Relaxed structures from a DFT study of an O vacancy near the interface of Hf0.5Zr0.5O2/SiO2 on Si(001)

They can include metastable forms and reference structures, such as a clean host or a free molecule. Learned potentials proposed many of the starting structures, and made any amorphous part.

A periodic cell (H4Hf17O129Si122Zr16, charge +1, net moment 1 μB), relaxed in r2SCAN:
288
Lattice="10.8885 0 0 0 10.8885 0 1.0861 -0.355 38.0228" pbc="T T T"
O 2.849 2.754 0.167
O 8.315 8.128 0.187
Si 4.039 3.869 0.314
Si 9.458 9.286 0.273
Si 2.007 7.073 0.401
Si 4.101 9.411 0.421
Si 1.597 1.753 0.477
Si 7.185 7.003 0.508
Si 7.506 1.802 0.589
Si 9.177 3.59 0.62
Si 2.835 0.07 1.635
Si 0.242 8.174 1.552
Si 8.495 0.039 1.733
Si 5.679 2.799 1.672
Si 3.038 5.489 1.736
Si 8.304 5.41 1.793
Si 5.631 8.232 1.755
Si 0.099 2.8 1.884
Si 4.275 1.403 2.992
Si 9.78 6.82 2.997
Si 1.53 9.556 3.01
Si 1.564 4.195 3.087
Si 4.348 6.836 3.14
Si 7.036 9.603 3.058
Si 9.786 1.322 3.214
Si 6.931 4.133 3.166
Si 5.636 0.06 4.395
Si 2.933 2.771 4.383
Si 0.215 5.529 4.447
Si 2.916 8.221 4.394
Si 8.407 8.196 4.371
Si 0.265 -0.021 4.504
Si 8.351 2.74 4.45
Si 5.653 5.5 4.54
Si 1.613 1.407 5.794
Si 6.982 1.4 5.79
Si 4.256 4.117 5.804
Si 9.738 4.128 5.778
Si 1.569 6.884 5.787
Si 7.064 6.871 5.808
Si 9.738 9.53 5.796
Si 4.288 9.577 5.768
Si 8.369 0.035 7.11
Si 0.221 2.768 7.131
Si 5.638 2.768 7.143
Si 2.915 5.511 7.131
Si 5.669 8.229 7.136
Si 2.959 0.057 7.163
Si 8.401 5.49 7.166
Si 0.211 8.201 7.167
Si 4.316 1.419 8.53
Si 9.722 1.402 8.47
Si 7.004 4.124 8.494
Si 1.571 4.155 8.487
Si 9.754 6.849 8.539
Si 4.297 6.851 8.485
Si 1.573 9.575 8.499
Si 7.034 9.589 8.498
Si 11.065 0.033 9.828
Si 8.355 2.749 9.841
Si 2.956 2.828 9.84
Si 2.957 8.226 9.847
Si 5.706 0.068 9.865
Si 5.65 5.488 9.851
Si 11.113 5.484 9.879
Si 8.378 8.229 9.87
Si 1.558 1.437 11.086
Si 9.698 4.121 11.18
Si 1.599 6.865 11.209
Si 6.996 6.862 11.197
Si 4.358 9.582 11.187
Si 7.036 1.41 11.28
Si 4.324 4.149 11.268
Si 9.713 9.595 11.259
Si 2.985 0.147 12.391
Si 11.055 2.71 12.459
Si 8.354 5.507 12.533
Si 2.977 5.559 12.6
Si 5.688 8.219 12.605
Si 11.12 8.226 12.553
Si 8.341 0.027 12.692
Si 5.69 2.78 12.653
Si 1.53 4.109 13.723
Si 1.685 9.655 13.713
Si 4.289 1.376 13.935
Si 9.728 6.867 13.885
Si 9.77 1.388 13.972
Si 7.046 4.18 14
Si 4.292 6.94 14.037
Si 6.993 9.539 14.109
Si 0.581 0.236 15.13
Si 2.627 2.581 15.068
Si 10.932 5.27 15.067
Si 8.727 3.065 15.232
Si 3.313 8.797 15.154
Si 5.1 10.446 15.22
Si 5.904 5.8 15.31
Si 8.233 7.919 15.38
O 1.579 1.443 15.599
O 9.85 4.178 15.72
O 7.081 6.832 15.801
H 0.806 5.94 16.146
O 3.025 3.378 16.434
O 11.256 10.293 16.535
H 5.376 -0.043 16.632
O 8.118 2.396 16.604
O 2.521 8.616 16.614
O 5.207 5.314 16.705
O 8.979 8.281 16.812
Si 1.374 9.401 17.453
Si 2.52 3.505 17.958
O 1.042 4.214 18.044
O 9.941 6.13 18.029
Si 7.897 2.866 18.127
Si 9.796 7.742 18.101
O 6.447 3.575 18.239
Si 5.279 4.711 18.185
O 11.286 8.357 18.212
O 2.153 10.311 18.548
O 2.429 2.054 18.64
O 9.246 3.671 18.579
Si 10.499 4.732 18.635
O 3.781 4.267 18.656
O 7.785 1.568 19.09
O 5.759 5.787 19.303
Si 1.987 0.75 19.445
O 8.984 8.221 19.456
O 11.262 0.898 19.744
O 6.368 10.289 19.939
O 10.757 4.964 20.218
Si 7.386 0.581 20.273
O 8.986 -0.169 20.53
O 2.795 0.625 20.831
Si 6.249 5.395 20.801
O 7.712 4.731 20.855
Si 9.017 8.997 20.862
Si 10.295 0.87 20.997
Hf 5.559 8.933 21.247
O 5.261 4.278 21.482
O 3.718 8.265 21.494
O 9.824 2.285 21.592
Zr 9.546 4.381 21.583
O 6.142 6.829 21.585
O 7.167 1.252 21.699
O 3.082 5.721 21.705
O 7.676 8.801 21.762
O 10.252 8.759 21.792
O 2.863 3.132 22.216
Si 3.851 4.4 22.231
O 10.903 0.241 22.34
Si 2.894 7.178 22.389
O 5.046 10.546 22.543
O 9.191 6.131 22.611
O 1.322 7.439 22.578
Hf 3.214 0.996 22.71
O 10.958 4.295 23.198
Zr 7.483 7.212 23.269
Zr 11.535 9.305 23.29
O 2.519 9.998 23.37
Hf 6.544 1.001 23.584
O 1.591 1.728 23.704
O 4.844 2.023 23.68
Hf 10.437 1.681 23.904
O 3.897 4.615 23.877
O 6.876 5.3 23.925
O 3.547 7.248 23.923
O 8.453 2.402 23.989
Hf 1.855 3.751 24.223
Zr 10.535 6.236 24.168
Zr 4.574 9.243 24.241
O 5.951 7.678 24.541
O 6.581 10.155 24.639
O 8.865 7.693 24.671
O 10.476 -0.131 24.806
O 11.427 8.02 24.907
Hf 5.106 5.887 25.039
O 1.369 5.559 25.149
Zr 7.764 3.925 25.209
O 4.05 0.202 25.267
O 11.07 2.903 25.409
O 6.655 1.602 25.609
O 9.267 5.388 25.557
Zr 4.628 2.266 25.846
O 2.723 2.995 25.916
O 5.716 4.044 25.899
O 3.566 8.681 26
Hf 2.12 7.255 26.125
O 3.753 5.941 26.5
O 6.791 6.254 26.543
Hf 8.605 7.197 26.626
Zr 6.958 10.607 26.683
O 8.641 9.393 26.829
Hf 10.584 10.33 26.83
O 1.56 0.649 26.939
O 1.321 9.072 27.067
Zr 3.217 10.391 27.05
O 9.971 1.304 27.247
O 7.93 3.647 27.169
Hf 0.987 2.565 27.27
O 4.592 1.135 27.549
O 10.375 7.126 27.639
O 5.703 9.385 27.558
Zr 6.586 4.938 28.14
O 2.107 6.865 28.164
O 7.281 1.016 28.265
O 10.407 3.846 28.268
O 2.256 3.69 28.41
Hf 8.853 2.381 28.512
O 4.953 3.752 28.565
Zr 3.478 5.384 28.585
O 8.24 6.079 28.641
O 5.248 6.494 28.936
O 10.582 10.059 28.948
O 2.951 9.603 29.02
Hf 10.085 5.663 29.081
Zr 1.034 8.445 29.08
Zr 5.601 1.789 29.343
Hf 5.593 8.505 29.417
O 0.91 1.758 29.459
O 7.311 3.369 29.589
O 5.387 -0.255 29.981
O 3.677 1.533 30.055
O 11.129 6.954 30.234
Hf 2.301 2.949 30.337
O 7.3 8.343 30.28
O 9.273 1.789 30.404
O 2.843 5.077 30.442
Zr 10.864 0.376 30.671
Hf 3.536 10.425 30.74
O 9.591 4.624 30.917
O 4.417 8.538 31.044
O 1.08 9.351 30.985
O 5.847 2.455 31.411
Zr 7.918 3.177 31.576
O 1.905 0.859 31.772
O 1.052 3.679 31.835
Si 7.7 8.422 31.857
O 9.188 7.886 32.06
O 3.514 3.39 32.155
Si 10.589 4.493 32.18
O 7.075 4.908 32.163
Hf 11.177 7.889 32.251
O 9.894 0.003 32.398
O 2.41 7.222 32.36
O 7.466 9.931 32.377
Zr 2.548 5.189 32.596
Si 4.809 2.583 32.652
O 6.554 7.566 32.713
O 7.844 1.647 32.793
O 11.211 5.85 32.77
O 3.166 9.842 32.875
O 4.2 1.118 33.035
Si 8.419 0.17 33.06
O 4.744 5.971 33.053
Hf 4.063 7.969 33.077
Si 2.689 0.478 33.174
Si 6.399 5.956 33.156
O 9.751 3.589 33.252
O 5.421 3.308 33.974
O 11.149 8.737 34.022
O 1.866 0.78 34.487
O 2.438 5.218 34.543
O 7.185 5.874 34.579
O 8.246 0.004 34.679
Si 9.963 3.431 34.917
O 3.411 7.632 34.925
O 11.502 2.909 35.228
O 9.247 7.469 35.316
O 8.782 2.463 35.394
O 9.586 4.904 35.448
O 3.472 2.534 35.452
Si 5.105 2.784 35.504
Si 10.732 8.155 35.467
O 6.185 1.546 35.626
Si 1.938 1.968 35.604
Si 8.454 6.081 35.585
Si 2.435 6.481 35.565
Si 7.794 1.198 35.685
O 11.81 7.001 35.812
O 5.45 3.805 36.724
O 10.796 9.247 36.69
O 2.855 5.915 37.022
O 1.852 1.278 37.06
O 7.808 6.057 37.07
O 8.131 0.752 37.188
H 5.829 9.625 37.228
H 10.761 3.657 37.32
O 4.106 7.917 37.966

A periodic cell (H4Hf17O129Si122Zr16, charge +1, net moment 1 μB), relaxed in r2SCAN:
288
Lattice="10.8885 0 0 0 10.8885 0 1.0861 -0.355 38.0228" pbc="T T T"
O 2.891 2.74 0.163
O 8.363 8.112 0.227
Si 4.064 3.873 0.267
Si 9.497 9.276 0.253
Si 1.626 1.743 0.414
Si 2.047 7.058 0.356
Si 4.157 9.394 0.406
Si 7.239 6.972 0.5
Si 7.548 1.811 0.557
Si 9.235 3.592 0.595
Si 0.297 8.167 1.545
Si 2.883 0.064 1.611
Si 8.534 0.039 1.716
Si 5.723 2.809 1.655
Si 3.076 5.481 1.723
Si 8.368 5.394 1.805
Si 5.686 8.213 1.755
Si 0.149 2.784 1.865
Si 4.331 1.394 2.97
Si 9.848 6.809 2.996
Si 1.591 9.547 2.998
Si 1.621 4.172 3.074
Si 4.399 6.818 3.129
Si 7.096 9.588 3.05
Si 9.839 1.308 3.198
Si 6.985 4.119 3.164
Si 5.699 0.053 4.393
Si 2.999 2.756 4.39
Si 2.979 8.211 4.399
Si 8.475 8.186 4.384
Si 0.326 -0.032 4.502
Si 8.414 2.726 4.456
Si 0.282 5.51 4.454
Si 5.711 5.489 4.546
Si 1.68 1.388 5.799
Si 7.055 1.381 5.796
Si 4.328 4.098 5.815
Si 9.807 4.109 5.786
Si 1.645 6.863 5.792
Si 7.132 6.853 5.816
Si 9.816 9.515 5.808
Si 4.362 9.564 5.77
Si 8.448 0.021 7.135
Si 3.036 0.039 7.181
Si 0.296 2.75 7.154
Si 5.722 2.754 7.164
Si 2.994 5.495 7.156
Si 8.475 5.471 7.186
Si 0.294 8.182 7.187
Si 5.745 8.218 7.158
Si 4.402 1.401 8.544
Si 9.806 1.382 8.501
Si 1.647 4.138 8.51
Si 7.093 4.101 8.526
Si 4.386 6.832 8.512
Si 1.668 9.546 8.524
Si 7.121 9.569 8.522
Si 9.838 6.827 8.555
Si 11.156 0.001 9.86
Si 5.797 0.055 9.896
Si 8.451 2.733 9.899
Si 3.047 2.814 9.862
Si 0.304 5.466 9.921
Si 5.75 5.478 9.893
Si 3.053 8.2 9.899
Si 8.473 8.203 9.903
Si 1.657 1.41 11.098
Si 9.788 4.114 11.249
Si 7.109 6.842 11.249
Si 4.479 9.555 11.225
Si 7.134 1.377 11.328
Si 4.415 4.135 11.293
Si 1.685 6.836 11.257
Si 9.818 9.552 11.299
Si 3.083 0.119 12.412
Si 11.172 2.682 12.496
Si 8.448 5.503 12.645
Si 11.212 8.184 12.635
Si 8.452 -0.027 12.741
Si 5.788 2.778 12.684
Si 3.075 5.537 12.653
Si 5.835 8.218 12.674
Si 1.798 9.63 13.745
Si 1.655 4.055 13.775
Si 4.407 1.341 13.93
Si 9.887 1.343 13.98
Si 9.853 6.83 14.029
Si 7.105 4.168 14.079
Si 4.397 6.956 14.055
Si 7.182 9.482 14.232
Si 2.758 2.512 15.116
Si 0.68 0.183 15.184
Si 8.796 2.981 15.248
Si 11.051 5.169 15.151
Si 3.481 8.853 15.182
Si 5.276 10.463 15.232
Si 5.946 5.818 15.398
O 1.689 1.386 15.63
O 9.939 4.072 15.722
Si 8.405 7.832 15.65
O 7.175 6.785 15.88
H 0.95 5.795 16.231
O 3.226 3.269 16.467
H 5.485 -0.001 16.645
O 8.158 2.241 16.554
O 11.343 10.2 16.553
O 2.801 8.815 16.684
O 5.106 5.497 16.756
O 9.077 8.024 17.152
Si 1.487 9.336 17.491
O 6.655 3.851 17.938
O 0.706 8.011 17.949
Si 2.701 3.344 18.003
O 1.178 3.941 18.044
Si 7.877 2.801 18.057
O 10.153 5.803 18.057
Si 5.368 4.797 18.193
Si 10.132 7.407 18.269
O 9.324 3.374 18.547
O 2.655 1.864 18.619
O 3.937 4.175 18.694
Si 10.62 4.377 18.697
O 1.973 10.216 18.75
O 7.253 1.661 18.991
O 5.877 5.836 19.327
Si 2 0.735 19.561
O 9.877 7.747 19.847
O 11.358 1.155 19.922
O 6.416 10.202 19.902
Si 7.329 0.631 20.233
O 8.925 0.305 20.319
O 10.871 4.533 20.265
O 2.859 0.609 20.903
Si 6.394 5.627 20.855
Si 10.196 0.987 21.017
O 7.842 4.955 21.077
Hf 5.623 9.141 21.335
O 6.473 7.182 21.422
Si 10.247 7.234 21.395
O 6.844 1.228 21.644
O 5.253 4.703 21.572
O 2.864 5.852 21.616
O 3.773 8.315 21.635
Zr 9.693 4.519 21.844
O 1.036 7.793 21.821
O 9.941 2.376 21.871
O 2.974 3.232 22.204
Si 3.778 4.628 22.195
Si 2.607 7.34 22.203
O 10.596 0.077 22.306
O 9.539 8.279 22.476
O 4.767 10.543 22.636
O 7.049 9.448 22.7
Hf 3.12 1.103 22.78
O 11.315 4.872 23.151
Zr 7.431 7.503 23.347
O 2.185 10.014 23.305
Zr 11.189 9.3 23.407
O 1.415 1.883 23.53
Hf 6.487 0.67 23.552
O 4.872 1.975 23.709
O 3.733 4.877 23.834
Hf 10.293 1.608 23.901
O 8.985 4.53 23.927
O 6.708 5.476 23.883
O 2.821 7.452 23.856
O 8.269 1.863 23.957
O 5.496 7.742 24.075
Hf 1.812 3.843 24.161
Zr 4.022 9.286 24.174
O 10.513 -0.191 24.823
O 11.237 7.76 24.78
Zr 7.439 3.605 24.931
Zr 10.263 5.88 24.869
Hf 5.089 5.956 25.01
O 8.577 7.413 24.953
O 5.903 10.13 25.01
O 3.452 0.351 25.101
O 10.936 3.056 25.259
O 6.547 1.594 25.599
O 1.258 5.416 25.559
Zr 4.51 2.176 25.782
O 5.537 4.029 25.765
O 2.652 2.995 25.864
Hf 1.98 7.289 26.039
O 3.487 8.756 26.082
O 3.661 6.082 26.476
O 6.568 6.323 26.485
O 8.514 9.728 26.577
O 9.668 5.954 26.747
Zr 6.668 10.626 26.803
O 7.895 3.719 26.88
O 1.091 9.122 26.939
Hf 10.381 10.467 26.903
O 1.339 0.802 26.975
Hf 8.186 7.578 26.959
Zr 2.884 10.476 26.989
O 9.839 1.501 27.096
Hf 0.835 2.744 27.153
O 4.646 0.771 27.387
O 6.44 8.764 27.678
Zr 6.434 4.885 27.929
O 1.771 6.854 28.088
O 9.833 7.892 28.198
O 7.208 1.1 28.26
O 4.865 3.527 28.303
O 2.189 3.718 28.345
O 10.31 3.906 28.277
Hf 8.774 2.509 28.435
Zr 3.248 5.467 28.473
O 7.927 6.122 28.683
Hf 9.868 5.83 28.894
O 5.096 6.337 28.922
O 2.66 9.673 28.958
O 10.482 10.333 28.961
Zr 11.61 8.502 29.067
Zr 5.537 1.827 29.256
O 11.707 1.867 29.47
O 7.207 3.465 29.464
Hf 5.681 8.27 29.483
O 5.317 10.425 29.735
O 3.645 1.472 29.94
O 11.027 6.906 30.236
O 9.154 1.878 30.343
Hf 2.282 2.946 30.261
O 2.837 5.065 30.398
O 7.291 8.169 30.481
Hf 3.513 10.331 30.594
Zr 10.801 0.497 30.685
O 9.485 4.662 30.834
O 4.318 8.437 30.98
O 11.714 9.36 30.985
O 5.772 2.498 31.311
Zr 7.845 3.235 31.48
O 1.914 0.847 31.703
O 0.995 3.682 31.728
Si 7.649 8.415 32.034
O 3.444 3.359 32.141
Si 10.522 4.494 32.054
O 7.035 4.956 32.173
Hf 11.108 7.85 32.231
O 2.341 7.206 32.35
O 9.116 7.869 32.301
O 9.819 0.148 32.421
O 7.408 9.971 32.386
Zr 2.464 5.173 32.529
Si 4.775 2.592 32.598
O 11.162 5.804 32.734
O 7.716 1.721 32.755
O 3.172 9.833 32.79
O 6.452 7.614 32.888
Si 8.332 0.26 33.032
O 4.224 1.117 33.011
Hf 4.013 7.95 33.039
Si 2.713 0.471 33.087
O 4.692 5.949 33.052
O 9.726 3.574 33.167
Si 6.339 5.955 33.201
O 5.398 3.321 33.924
O 11.177 8.709 34.024
O 1.905 0.776 34.422
O 2.394 5.207 34.506
O 7.16 5.842 34.615
O 8.181 0.059 34.654
Si 9.956 3.432 34.817
O 3.372 7.632 34.909
O 11.481 2.88 35.177
O 8.771 2.501 35.367
O 3.459 2.565 35.438
O 9.611 4.905 35.382
O 9.239 7.469 35.352
Si 1.936 1.961 35.533
Si 5.085 2.819 35.454
Si 2.414 6.462 35.525
Si 10.74 8.135 35.452
O 6.166 1.596 35.643
Si 8.467 6.06 35.564
Si 7.774 1.249 35.662
O 11.797 6.978 35.855
O 5.43 3.843 36.689
O 10.809 9.239 36.684
O 1.872 1.281 37.013
O 2.88 5.905 36.99
O 7.872 6.003 37.083
O 8.139 0.79 37.166
H 5.896 9.606 37.22
H 10.823 3.682 37.304
O 4.167 7.896 37.963

A periodic cell (H4Hf17O129Si122Zr16, charge -1, net moment 1 μB), relaxed in r2SCAN:
288
Lattice="10.8885 0 0 0 10.8885 0 1.0861 -0.355 38.0228" pbc="T T T"
O 2.897 2.734 0.166
O 8.361 8.113 0.219
Si 4.07 3.869 0.284
Si 9.501 9.273 0.258
Si 1.632 1.74 0.432
Si 2.045 7.053 0.364
Si 4.153 9.39 0.418
Si 7.239 6.975 0.509
Si 7.55 1.809 0.569
Si 9.233 3.589 0.61
Si 0.295 8.163 1.54
Si 2.882 0.061 1.617
Si 8.538 0.034 1.714
Si 5.725 2.805 1.658
Si 3.077 5.479 1.722
Si 8.363 5.395 1.806
Si 5.685 8.211 1.757
Si 0.152 2.781 1.87
Si 4.331 1.392 2.979
Si 9.845 6.809 3.003
Si 1.588 9.541 3.004
Si 1.62 4.173 3.083
Si 4.396 6.816 3.136
Si 7.095 9.589 3.056
Si 9.838 1.306 3.203
Si 6.984 4.117 3.171
Si 5.697 0.049 4.393
Si 2.996 2.756 4.387
Si 2.977 8.208 4.397
Si 8.472 8.185 4.381
Si 0.324 -0.035 4.501
Si 8.412 2.723 4.453
Si 0.28 5.511 4.453
Si 5.71 5.487 4.546
Si 1.677 1.388 5.801
Si 7.051 1.381 5.799
Si 4.323 4.098 5.817
Si 9.803 4.108 5.787
Si 1.64 6.865 5.797
Si 7.129 6.854 5.819
Si 9.81 9.516 5.811
Si 4.357 9.562 5.774
Si 8.442 0.022 7.13
Si 0.29 2.749 7.147
Si 3.031 0.039 7.176
Si 5.715 2.754 7.159
Si 2.988 5.496 7.151
Si 8.471 5.47 7.181
Si 0.288 8.182 7.184
Si 5.74 8.217 7.154
Si 4.395 1.403 8.544
Si 9.8 1.382 8.5
Si 1.64 4.139 8.508
Si 7.085 4.102 8.525
Si 4.378 6.833 8.512
Si 1.661 9.548 8.525
Si 7.115 9.571 8.521
Si 9.831 6.827 8.556
Si 11.149 0.003 9.854
Si 5.789 0.056 9.887
Si 8.443 2.733 9.888
Si 3.037 2.816 9.854
Si 0.296 5.464 9.913
Si 5.741 5.478 9.884
Si 3.045 8.201 9.892
Si 8.465 8.205 9.894
Si 1.646 1.416 11.097
Si 9.777 4.113 11.245
Si 7.097 6.845 11.244
Si 4.467 9.561 11.222
Si 7.124 1.379 11.322
Si 4.403 4.139 11.289
Si 1.675 6.836 11.254
Si 9.809 9.553 11.295
Si 3.072 0.123 12.4
Si 11.158 2.685 12.487
Si 3.063 5.54 12.647
Si 8.437 5.505 12.626
Si 11.203 8.185 12.624
Si 8.443 -0.025 12.729
Si 5.776 2.78 12.67
Si 5.821 8.22 12.661
Si 1.785 9.637 13.739
Si 1.642 4.056 13.774
Si 4.394 1.347 13.923
Si 9.869 1.348 13.978
Si 9.841 6.827 14.017
Si 7.09 4.172 14.065
Si 4.385 6.963 14.053
Si 7.173 9.481 14.221
Si 2.746 2.513 15.107
Si 11.03 5.168 15.141
Si 0.663 0.187 15.169
Si 8.769 2.985 15.232
Si 3.471 8.865 15.171
Si 5.268 10.465 15.214
Si 5.931 5.818 15.379
O 1.677 1.385 15.62
Si 8.393 7.828 15.629
O 9.913 4.076 15.71
O 7.159 6.785 15.871
H 0.92 5.793 16.227
O 8.116 2.25 16.534
O 3.204 3.268 16.464
O 11.323 10.21 16.543
H 5.473 0.001 16.628
O 5.088 5.488 16.735
O 2.801 8.856 16.68
O 9.074 8.018 17.125
Si 1.471 9.351 17.481
O 6.622 3.847 17.946
O 0.707 8.003 17.903
Si 7.85 2.8 18.046
Si 2.671 3.346 17.998
O 1.151 3.942 18.039
O 10.143 5.807 18.086
Si 5.339 4.801 18.18
Si 10.129 7.416 18.254
O 9.297 3.376 18.513
O 2.638 1.865 18.616
O 3.906 4.185 18.683
Si 10.596 4.369 18.722
O 1.928 10.228 18.753
O 7.233 1.644 18.965
O 5.835 5.856 19.303
Si 1.969 0.749 19.568
O 9.879 7.821 19.811
O 11.334 1.192 19.919
O 6.422 10.186 19.895
Si 7.311 0.634 20.227
O 8.911 0.342 20.335
O 10.846 4.471 20.282
Si 6.385 5.644 20.822
O 2.831 0.617 20.906
Si 10.177 1.042 21.029
O 7.821 4.952 21.007
Hf 5.643 9.121 21.338
O 6.493 7.188 21.395
Si 10.257 7.277 21.359
O 6.788 1.231 21.623
O 5.253 4.738 21.573
O 2.848 5.853 21.619
O 3.783 8.304 21.641
O 1.047 7.835 21.794
O 9.907 2.423 21.881
Zr 9.651 4.631 21.879
O 2.995 3.24 22.207
Si 3.781 4.643 22.2
Si 2.594 7.347 22.193
O 10.608 0.136 22.309
O 9.561 8.365 22.421
O 4.76 10.52 22.628
O 7.076 9.463 22.682
Hf 3.116 1.097 22.79
O 11.316 4.913 23.167
Zr 7.556 7.491 23.3
O 2.196 10.02 23.306
Zr 11.187 9.342 23.401
Hf 6.492 0.614 23.532
O 1.425 1.908 23.52
O 4.884 1.959 23.717
O 3.755 4.89 23.84
O 2.79 7.454 23.846
Hf 10.27 1.694 23.879
O 8.24 1.704 23.959
O 9.081 4.216 24.032
O 6.803 5.371 23.956
O 5.508 7.678 24.008
Zr 4.045 9.236 24.15
Hf 1.817 3.866 24.17
O 10.532 -0.137 24.819
Zr 10.201 5.862 24.832
O 11.21 7.772 24.753
Zr 7.432 3.513 24.942
Hf 5.155 5.934 25.01
O 8.561 7.451 24.982
O 5.902 10.088 25.014
O 3.455 0.343 25.102
O 11.01 3.032 25.295
O 6.54 1.565 25.624
O 1.226 5.428 25.553
Zr 4.505 2.159 25.773
O 5.534 4.009 25.834
O 2.675 3.015 25.875
Hf 1.961 7.281 25.99
O 3.489 8.737 26.061
O 3.665 6.073 26.452
O 6.565 6.334 26.521
O 8.526 9.736 26.595
O 9.633 5.959 26.749
Zr 6.68 10.627 26.795
O 7.888 3.692 26.909
O 1.095 9.12 26.923
Hf 10.399 10.477 26.87
O 1.365 0.798 27.002
Hf 8.187 7.58 26.975
Zr 2.902 10.458 26.967
O 9.854 1.503 27.108
Hf 0.859 2.738 27.163
O 4.646 0.767 27.399
O 6.438 8.777 27.697
Zr 6.439 4.866 27.935
O 1.768 6.856 28.068
O 9.837 7.892 28.21
O 7.213 1.087 28.28
O 2.2 3.734 28.35
O 10.319 3.902 28.289
Hf 8.781 2.505 28.436
O 4.864 3.541 28.382
Zr 3.255 5.489 28.444
O 7.929 6.103 28.713
Hf 9.873 5.828 28.88
O 5.088 6.355 28.928
O 2.686 9.649 28.945
Zr 11.623 8.5 29.049
O 10.508 10.336 28.956
Zr 5.541 1.814 29.27
O 0.842 1.875 29.491
O 7.218 3.451 29.486
Hf 5.674 8.277 29.488
O 5.308 10.428 29.765
O 3.645 1.466 29.961
O 11.036 6.911 30.236
Hf 2.309 2.968 30.255
O 9.171 1.871 30.354
O 2.836 5.089 30.397
O 7.29 8.177 30.485
Hf 3.492 10.324 30.597
Zr 10.817 0.499 30.675
O 9.499 4.653 30.849
O 4.318 8.438 30.999
O 11.76 9.359 30.977
O 5.791 2.477 31.334
Zr 7.863 3.23 31.48
O 1.923 0.838 31.724
O 1.018 3.684 31.737
Si 7.66 8.419 32.033
O 3.472 3.375 32.135
Si 10.542 4.492 32.061
O 7.047 4.952 32.181
Hf 11.124 7.854 32.215
O 9.13 7.877 32.293
O 9.839 0.13 32.42
O 2.351 7.217 32.365
O 7.42 9.973 32.397
Zr 2.481 5.184 32.516
Si 4.789 2.596 32.61
O 11.177 5.809 32.732
O 7.749 1.722 32.769
O 3.193 9.838 32.818
O 6.472 7.615 32.895
Si 8.357 0.257 33.036
O 4.225 1.135 33.048
Hf 4.026 7.956 33.047
Si 2.723 0.473 33.104
O 4.708 5.955 33.055
O 9.755 3.575 33.183
Si 6.353 5.956 33.203
O 5.407 3.33 33.938
O 11.183 8.706 34.02
O 1.911 0.776 34.439
O 2.411 5.207 34.502
O 7.17 5.841 34.62
O 8.204 0.058 34.662
Si 9.973 3.435 34.831
O 3.387 7.631 34.92
O 11.497 2.885 35.197
O 8.787 2.502 35.377
O 9.621 4.907 35.396
O 9.248 7.468 35.352
Si 10.75 8.134 35.449
O 3.47 2.564 35.453
Si 5.097 2.82 35.466
Si 2.425 6.457 35.525
O 6.182 1.596 35.643
Si 1.948 1.96 35.55
Si 8.475 6.061 35.572
Si 7.79 1.249 35.667
O 11.806 6.973 35.849
O 5.443 3.838 36.703
O 10.818 9.234 36.684
O 1.88 1.277 37.026
O 2.882 5.9 36.994
O 7.873 6.007 37.087
O 8.148 0.79 37.171
H 5.892 9.604 37.233
H 10.818 3.674 37.316
O 4.164 7.893 37.965
